## rocksalt calcium monoselenide, sheared by +3.38% between the [001] and [110] axes
GW (G0W0@PBE) results
computed minimum direct band gap: 4.529 eV
experiment: unstrained CaSe (NaCl type, Fm-3m): smallest direct gap 4.9 eV (single crystal, 2 K, direct gap at X point)

## AgInClBr in Amm2, [100] axis strained uniaxially by -0.5%
rev-vdW-DF2 results
computed minimum direct band gap: 1.785 eV

## dimanganese trioxide (Mn2O3) in R-3c, moments aligned ferromagnetically
PBE+U results
net magnetic moment μ: 1.60 Bohr magnetons per atom

## BaAl2HfO6 in R32
HSE results
computed minimum direct band gap: 4.763 eV

## rutile titania, [001] axis strained uniaxially by -1%
GFN1-xTB (tight binding) results
E(ε) − E(0): 0.754 meV/atom
uniaxial stress (+ tensile, − compressive): -2.639 GPa

## MnBiSbTe4, sheet
GGA-PBE results
ionisation energy: 4.45 eV

## TaPtS2Se2 in P-3m1, (0001)-plane biaxial strain: +0.5%
DFT-LDA results
DOS within ~0.2 eV of EF: 0.355 states/eV per atom

## B-phase vanadium(IV) oxide
DFT-LDA results
net magnetic moment μ: 0.33 Bohr magnetons per atom

## GaAl3As4 (gallium aluminum arsenide) in Amm2, [100] axis strained uniaxially by +1.5%
GGA-PBEsol results
remark: doubtful: the k-mesh, or the interpolation on it, may be too coarse
total (electronic + ionic) dielectric constant: 12.7

## tin monotelluride (SnTe) in Fm-3m, cell parameters taken from GeTe
GGA-PBEsol results
average Fermi velocity: 6.638 10⁵ m/s

## SrCaZr2O6 (strontium calcium zirconium oxide) in Imm2
LDA+U results
remark: doubtful
harmonic mean of the directional hole effective masses: 2.215 mₑ

## GaAlS3 in R-3
GGA-PBEsol results
elastic modulus C13: 55.87 GPa
elastic modulus C33: 169.9 GPa
elastic modulus C44: 31.84 GPa
Poisson's ratio (Voigt–Reuss–Hill average): 0.318
vL (polycrystal): 6.459 km/s
S-wave velocity of the polycrystalline material: 3.334 km/s

## MgHg3S2Se2 in Amm2
SevenNet-0 (machine-learned potential) results
modulus of rigidity (Hill average): 12.57 GPa
VRH-averaged elastic modulus E: 34.48 GPa

## AuCu5Sn6 intermetallic in P-3m1, uniaxial strain ∥ [0001]: +1.5%, transverse dimensions constant
r²SCAN results
computed bandgap energy: 0.00 eV

## A15 V3Ga in Pm-3n
GGA-PBEsol results
remark: doubtful
net magnetic moment μ: 0.05 Bohr magnetons per atom

## MoReS2Se2 in P-6m2
DFT-LDA results
DOS within ~0.2 eV of EF: 0.553 states/eV per atom
highest spin magnetic moment among all atomic sites: 0.002 μ_B